Computed values

A neutral Cd antisite on the Zn site in Zn3CdS4 (P-43m) (32-atom cell, from the pure elements) was studied in LDA (remark: doubtful: it includes the strain energy of another functional's geometry), where its formation energy E_f equals 0.09 eV. Within GGA-PBEsol, NbTaN2 (Pmm2) (remark: doubtful: the average over energy may be far from the value at the Fermi level itself, and can even change the other way) is found to have an average DOS within approximately ±0.4 eV of the Fermi level of 0.092 states/eV per atom. Te replacing Se in ZnMgSSe (P3m1) (1 in 9) was studied in MACE-MPA-0+D3(BJ) (machine-learned potential), where its substitution energy equals 0.81 eV. Within optB88-vdW, Sn replacing Na in NaH (Fm-3m) (1 in 16) is found to have a cell spin magnetic moment of 0.999 μB and a max. atomic spin moment ms of 0.224 μB. Within SevenNet-l3i5 (machine-learned potential), the (010) surface of AuCuSn8 (C222) (6.1 Å film) is found to have a surface energy of 0.20 J m-2. Within GGA-PBE, ZnMg3O4 (Amm2) is found to have a mean Mg–neighbor distance (4 nearest neighbors) of 1.989 Å. Within SevenNet-0 (machine-learned potential), the (11-20) surface of Ag2Al5 (R-3m) (4.3 Å film) is found to have a surface energy of 0.85 J m-2. Within rigid-ion Morse (force field), SnSiO4 (Cmmm) is found to have a B0 of 259 GPa. A neutral Ge vacancy (site 2 of 7) in Ge7C (P3m1) (32-atom cell) was studied in GFN1-xTB (tight binding), where its average DOS within approximately ±0.4 eV of the Fermi level equals 0.242 states/eV per atom. Within MACE-MPA-0 (machine-learned potential), ZrHfSiGeO8 (I-4) is found to have a ΔHf of -2.98 eV per atom. Within GGA-PBEsol, Cd replacing Ga in GaIn3O6 (R3) (1 in 4) is found to have a cell spin magnetic moment of 1 μB and a max. atomic spin moment ms of 0.075 μB. Within GGA-PBE, the α-Sn(110) surface (4.6 Å film, hydrogen-capped) (remark: doubtful: it includes the strain energy of another functional's geometry) is found to have a surface energy γ relative to the bulk crystal and gas-phase H2 of 0.471 J m-2. Within PET-OMAD-S (machine-learned potential), Si2CGe (R3m) is found to have a ΔHf of 0.29 eV per atom. Within revPBE, the 3R-CaSi2(10-11) surface (9.7 Å film) is found to have an average DOS within approximately ±0.2 eV of the Fermi level of 0.568 states/eV per atom. Within MACE-MPA-0 (machine-learned potential), the Ni4PtFe5(110) surface (Pmmm) (6.3 Å film) is found to have a surface energy of 1.96 J m-2. Within GGA-PBEsol, a neutral C monovacancy in Nb6CN2 (P-3m1) (36-atom cell, from the pure elements) is found to have a formation energy E_f of 3.01 eV. Within GGA-PBEsol, Al3GaO6 (R-3) is found to have a unit-cell edge length a of 4.830 Å, a unit-cell parameter c of 26.29 Å, a calculated density of 4.626 g/cm^3, an average nearest-neighbor distance ⟨dNN⟩ of 1.869 Å and a mean Ga–neighbor distance (6 nearest neighbors) of 1.996 Å. A neutral H interstitial in Ba3Sr (P63/mmc) (24-atom cell) was studied in GGA-PBEsol, where its max. displacement of host atoms equals 0.137 Å. The (110) surface of LiGaO2 (P4/mmm) (6.4 Å film) was studied in PBE+D3(BJ), where its surface energy equals 0.89 J m-2. Cd substituting for Al in a sheet of AlCl3 (1 in 8) was studied in r²SCAN, where its cell spin magnetic moment equals 1 μB and its max. atomic spin moment ms equals 0.088 μB. Within GGA-PBE, the Fe2P-type Pt2Ge(10-10) surface (11.8 Å film) is found to have an average DOS within approximately ±0.2 eV of the Fermi level of 0.319 states/eV per atom. Within LDA, Zn replacing Co in CuCoLaSi2 (I-4m2) (1 in 5) is found to have an average DOS within approximately ±0.4 eV of the Fermi level of 0.625 states/eV per atom, a cell spin magnetic moment of 0.000 μB and a max. atomic spin moment ms of 0.000 μB. Within r²SCAN, TaVC2 (P4/mmm) is found to have a wavenumber of the lowest-lying optical phonon at the Brillouin zone centre (negative if imaginary) of 199.2 1/cm. Within GGA-PBE, the (100) surface of SnGeO4 (Pmn21) (6.1 Å film) is found to have an electron affinity of 6.12 eV.